Calculated properties

Q: What does PBEsol on HSE06 geometries give for La at the Hf position complexed with W at the Hf position in monoclinic hafnium(IV) oxide (charge -2, spin 3/2, about C1 symmetry, nucleus: La with 7 O at 2.24 to 2.48 Å, part of the defect, 3.83 Å from the atom with the most spin)?
A: The integrated spin magnetization in the atom's Voronoi volume is 0.016 electrons.

Q: What does HSE06 on r2SCAN geometries give for a hydroxyl's H at interstitial H (charge +1) in amorphous In-Ga-Zn oxide (In:Ga:Zn = 1:4:1) (remark: such values missed their lab check, which had only other elements; a learned potential made the glass; some sites include a lasting rearrangement of the glass)?
A: The ²H nuclear quadrupole coupling constant C_Q (mean absolute value, 32 sites) is 0.246 MHz, the minimum magnitude of the ²H quadrupolar coupling constant C_Q over 32 sites is 0.142 MHz, the ²H quadrupole coupling e²qQ/h (C_Q), largest magnitude among 32 sites is 0.306 MHz, the 1σ dispersion in the magnitude of C_Q (e²qQ/h) for ²H over 32 sites is 0.049 MHz, the mean absolute value of C_Q(H-2) over the 7 sites where its O neighbour is bonded to 2 Ga is 0.251 MHz and the ²H nuclear quadrupole coupling constant C_Q for H on O coordinated to 1 Ga and 1 Zn (mean absolute value, 6 sites) is 0.250 MHz.

Task: estimate the r2SCAN on HSE06 geometries result for Ga on In's site next to Mo on In's site in bixbyite In2O3 (space group Ia-3) (charge +2, spin 1/2, on the In site with 6 O at a mean 2.19 Å and the In site with 6 O at a mean 2.19 Å, about C1 symmetry, nucleus: Ga with 5 O at 1.89 to 2.10 Å, part of the defect, 3.51 Å from the atom with the most spin) (remark: the isotropic part lacks core polarization; in a test radical the isotropic part was over 25% off the all-electron value).
Answer: isotropic hf interaction constant a of ⁶⁹Ga 18.8 MHz and dipolar hyperfine coupling T(⁶⁹Ga) (A∥ = A<sub>iso</sub> + 2T) 0.53 MHz

Q: What does HSE06 give for Mo in an interstitial position in MgZnO<sub>2</sub> (space group Pmc2<sub>1</sub>, No. 26) (chemically ordered alloy) (remark: a lower state may be missing; the guest may have taken a host atom's site; a charge may not be stable; this method missed its lab check on levels)?
A: The ZPL energy for electron capture by the +4 charge state is 1.94 eV and the d<sub>FC</sub> (electron capture, initial charge state +4) is 1.65 eV.

Q: What does TASK give for near-interfacial V_O in an amorphous La<sub>2</sub>O<sub>3</sub>/SiO<sub>2</sub> bilayer, both layers amorphous (site with 3 La and 1 Si neighbors in amorphous La<sub>2</sub>O<sub>3</sub>, 0.8 Å away from interface 2) (remark: one site in one model; shallow levels aren't counted; the defect moves or rebonds away from this site; a nearby site is lower; a lower state of another sort isn't counted; a lower structure may be missing)?
A: The q(E<sub>F</sub> = E<sub>VBM</sub>), a-La<sub>2</sub>O<sub>3</sub> is 2 e and the stable charge state at the CBM of amorphous La<sub>2</sub>O<sub>3</sub> is 0.00 e.

Task: estimate the r²SCAN result for an O atom (bonded to 2 Ga and 1 Zn at 1.84 to 1.97 Å) in amorphous mixed oxide of indium, gallium and zinc in the atomic proportions 1:3:2 (quenched sample no. 6, free of defects) (remark: such values missed their lab check; a learned potential made the glass).
Answer: ¹⁷O C_Q 4.88 MHz and asymmetry η<sub>Q</sub> of the quadrupole coupling tensor 0.37

Q: What does LAK on r2SCAN geometries give for a Zn atom (bonded to 3 O; to 4 O without the defect; 3.47 Å from the defect) at an O vacancy (charge 0; the missing O was bonded to 2 In and 1 Ga; nearest metals In at 1.4 Å, Ga at 1.8 Å, In at 2.9 Å, In at 3.3 Å and Zn at 3.5 Å) in amorphous mixed oxide of indium, gallium and zinc in the atomic proportions 3:1:1 (remark: such values missed their lab check; a learned potential made the glass; includes a lasting rearrangement of the glass)?
A: The ⁶⁷Zn NQCC (C_Q) is 46.3 MHz.

Task: estimate the rev-vdW-DF2//r2SCAN+rVV10 result for the reaction Cu* + ZrCl4(g) → [1 Zr in Cu's place, with 3 Cl adsorbed]* + CuCl(g) at a top Cu atom (originally bonded to 1 O) on clean Cu<sub>2</sub>O(111) slab (cell area 1.24 nm²) (remark: not checked against measurements; a state may be metastable).
Answer: ΔE<sub>rxn</sub> of the conversion -1.18 eV

Task: estimate the PBE0-D3(BJ)//ωB97X-D3(BJ) result for the gas-phase ion-pair formation e⁻ + SiI(NMe2) → SiI⁻ + NMe2⁺ (rearranged) + e⁻ (remark: not checked against measurements).
Answer: thermodynamic threshold (T = 0 K) 8.09 eV

Q: What does r²SCAN give for burnt lime (CaO) (space group Fm-3m, No. 225) ([111] tensile deformation with full transverse and shear relaxation) (remark: past the first instability in r2SCAN)?
A: The shortest Ca–O bond length at peak stress among bonds present in the unstrained crystal is 2.8 Å and the max. Ca-O interatomic distance at max. stress (zero-strain neighbor list) is 2.80 Å.

Q: What does HSE06 give for Sc on Al's site next to a vacancy of N in wurtzite AlN (space group P63mc) (charge -2, spin 1/2, about C1 symmetry, nucleus: Al with 3 N at 1.93 to 1.96 Å, 2.77 Å from the atom with the most spin) (remark: the isotropic part lacks core polarization)?
A: The smallest-magnitude principal value of the ²⁷Al hyperfine tensor is -12.4 MHz, the intermediate-magnitude principal value of the ²⁷Al hyperfine tensor is -26.7 MHz and the aluminum-27 A-tensor principal value with the largest magnitude is -32.4 MHz.

Task: estimate the r2SCAN+rVV10 result for single-layer SnS-type Pb<sub>2</sub>SeTe with upper Pb/Se and lower Pb/Te atoms (diagonally displaced polar state, full cell relaxation) (remark: not checked against measurements).
Answer: relative energy E<sub>rel</sub> with the polar configuration as reference 2.12 meV per 4-atom cell

Q: What does LC-ωPBE-D3(BJ)/SMD//B3LYP-D4 give for H<sub>3</sub>PO<sub>4</sub>-induced splitting of Si(OH)<sub>3</sub>-OSi(OSiH<sub>3</sub>)<sub>3</sub> (SiO<sub>2</sub> model cluster) at its Si–O bond under aqueous conditions (3 additional explicit water molecules, 1 M etchant, associative mechanism) (remark: this method missed its lab check)?
A: The Gibbs energy of activation at 25 °C taken as the largest increase from the reactants or any preceding minimum is 69.0 kJ mol⁻¹ and the log10 of the reaction rate per bond in 1/s from the Eyring equation at 25 °C with 1 M etchant is 0.7.

Task: estimate the r2SCAN+rVV10 with spin–orbit coupling result for CH-for-Se substitution in a free-standing octahedral (1T) HfSe<sub>2</sub> monolayer (remark: a shallow level, mostly set by the cell's size; depends on the cell's size; such values missed their lab check).
Answer: trap level E<sub>t</sub> − E<sub>v</sub> (0/-) 0.17 eV, trap depth E<sub>c</sub> − E<sub>t</sub> (0/-) 0.61 eV and (0/-1) transition level referenced to vacuum -5.54 eV

Q: What does LDA give for (Na, Nb) co-substituted perovskite BaTiO<sub>3</sub> (4 Na on Ba sites and 4 Nb on Ti sites per 8 formula units) (SQS (one configuration), zero-stress relaxation, monoclinic Cc, pseudocubic a ≤ b ≤ c, single domain at 0 K, constant strain (clamped)) (remark: the same calculation in r2SCAN+rVV10 missed its lab check; the cell is polar, so this may be a frozen ferroelectric's response)?
A: The orientationally averaged static dielectric constant is 87.6, the a-axis static dielectric constant is 110, the static κ along the b axis is 76.3 and the c-axis static κ is 76.3.

Task: estimate the HSE06 (partly with r2SCAN force constants) + T-matrix and Boltzmann transport result for In at the Zn position in cubic zinc monoselenide (q = +1, n<sub>def</sub> = 1 × 10²⁰ cm⁻³, no scattering by free carriers) (remark: the same calculation in r2SCAN missed its lab check on dopants that give free carriers; the defect's scattering is probably a little low).
Answer: κ<sub>lat</sub> at 300 K with the defect modeled as a pure force-constant perturbation 16.6 W/(m K)

Task: estimate the result of a mean-field microkinetic model on RPBE//rev-vdW-DF2 (worse than guessing on published processes) for Cu thermal ALD process [CuCl]3/B<sub>2</sub>H<sub>6</sub> on Cu(111) (doses: 10 Pa for 2 s then 100 Pa for 10 s, with 5 s purges) (remark: this model missed its lab check; growth may be false or begin too cold, as the functionals may put it too far downhill; self-limited growth).
Answer: net per-cycle Cu growth at 100 °C 4.6 atoms/nm² and net per-cycle Cu growth at 200 °C 4.7 atoms/nm²

Task: estimate the HSE06 on r2SCAN geometries result for an In atom (bonded to 6 O; 3.95 Å from the defect) at an O vacancy holding one H (charge -1; as H on metal; the missing O was bonded to 3 In and 1 Ga; nearest metals In at 2.2 Å, In at 2.6 Å, Ga at 2.7 Å, In at 2.8 Å and In at 3.3 Å) in amorphous mixed oxide of indium, gallium and zinc in the atomic proportions 5:1:6 (remark: such values missed their lab check, which had only other elements; a learned potential made the glass; it may ionize in a larger cell; metals trap two of the electrons, and in HSE06 such forms are almost never as stable as charge +1).
Answer: C_Q(¹¹⁵In) -198 MHz

Task: estimate the r2SCAN with a full core hole result for an O atom (neighbours Ga at 1.86 Å (which has 4 O), Ga at 1.90 Å (4 O), Zn at 1.93 Å (4 O)) in a-GaZnO (Ga:Zn = 1:1) (defect-free quenched configuration #7, spectral broadening 1 eV, measured ZnO peak used as the energy calibration standard) (remark: such values missed their lab check; a learned potential made the glass).
Answer: leading-edge position of the O K-edge XAS at σ<sub>abs</sub> = 0.25 Mb 532.76 eV, center of gravity of the O K-edge absorption from 528 to 548 eV 538.59 eV, position of the 1st of 2 absorption peaks at the O K edge 535.0 eV and energy position of oxygen K-edge XANES peak 2 of 2 538.0 eV

Q: What does RPBE-D3//r2SCAN+rVV10 give for HBr on graphite(0001) (molecular adsorption, coverage 0.77 nm⁻²) (remark: not checked against measurements)?
A: The E<sub>slab</sub>+ads − E<sub>slab</sub> − E<sub>ads</sub>,free is -0.21 eV.

Q: What does B2GP-PLYP-D3(BJ)//ωB97X-D3(BJ) give for the gas-phase dissociative ionization e⁻ + Co(CO)2(NO)(thf) → Co(CO)(NO)(thf)⁺ + CO + 2 e⁻ (thf: tetrahydrofuran) (remark: not checked against measurements)?
A: The thermodynamic threshold (T = 0 K) is 8.04 eV.

Task: estimate the optB86b-vdW on r2SCAN geometries result for Bi dissolved in metallic silver (Ag) (space group Fm-3m, No. 225) (remark: the same calculation in r2SCAN missed its lab check on differences between solutes).
Answer: Q<sub>vac</sub> (equilibrium, from the most stable site) 1.39 eV

Task: estimate the ωB97M-V/C-PCM//B3LYP-D4 result for the aqueous cleavage of the Si-Ge bond of SiH2(GeH3)-GeH3 (a cluster model of SiGe) by HF (2 further explicit waters, etchant at 1 mol/L, associative path) (remark: this method missed its lab check; the change with temperature is unreliable; ωB97M-V's barriers for Ge and SiGe are far above those from measured etch rates).
Answer: log10 of the reaction rate per bond in 1/s from the Eyring equation at 80 °C with 1 M etchant -7.5

Q: What does r2SCAN+rVV10//rev-vdW-DF2 give for the reaction Si3H8* → SiH3SiHSiH3* + H* on Si-terminated tetragonal MoSi2(112) precovered with 3.6 (Cp) per nm² (A = 1.65 nm²) (remark: the same calculation in rev-vdW-DF2 missed its lab check on clean surfaces' barriers; the barrier may be too high, as the path starts above the reactants' lowest state; the layer rearranges into a higher form than its reference, and a lower one may exist; the search may have missed a lower arrangement of the layer)?
A: The transition-state energy relative to the adsorbed reactant is 1.32 eV and the apparent activation energy relative to the gas-phase reactant is 0.90 eV.